Simulation summary

Ba3AlO5 (I4/mcm) | r2SCAN meta-GGA | volume scaling exponent of the magnetic moment: 0.26 | incompressibility K: 77.5 GPa
Y6Bi2AsTe3 (C2/m) | r²SCAN+rVV10 | enthalpy of formation: -1.5 eV/atom
Li2NpO3 (Cmmm) | r2SCAN meta-GGA | shortest Li–O distance: 1.89 Å | shortest Np–O distance: 2.24 Å
AuIn<sub>2</sub>Te<sub>4</sub> (P3m1, no. 156) | r²SCAN+rVV10 | shortest Au–Te distance: 2.67 Å | shortest In–Te distance: 2.76 Å
In<sub>3</sub>AsS<sub>2</sub> (Immm, no. 71) | r2SCAN meta-GGA | C<sub>44</sub>: 29.1 GPa | C<sub>55</sub>: 36.3 GPa | C<sub>66</sub>: 26.9 GPa
C<sub>7</sub>H<sub>15</sub>NaO<sub>7</sub>Te (P2<sub>1</sub>, no. 4) | r²SCAN+rVV10 shifted to the HSE06 gap | photon energy at which the direct absorption coefficient reaches 1 μm⁻¹: 4.87 eV | calculated optical absorption onset relative to E<sub>g</sub>: 0.45 eV | photon energy at which the direct absorption coefficient reaches 10 μm⁻¹: 4.98 eV | optical absorption coefficient for vertical transitions at a wavelength of 589 nm: 0.00 per μm | η<sub>max</sub> of an ideal 0.5 μm thick solar cell (direct transitions only): 0.0 %
YMg<sub>2</sub>Al<sub>6</sub> (P6/mmm, no. 191) | r2SCAN meta-GGA | reflectance at 450 nm: 73 % | reflectance at 550 nm: 71 % | reflectance at 633 nm: 71 % | reflectance at 650 nm: 71 %
Ra<sub>2</sub>N<sub>2</sub>I (C2/c, no. 15) | HSE06 hybrid DFT | highest N on-site moment magnitude within atom-centered spheres: 0.13 Bohr magnetons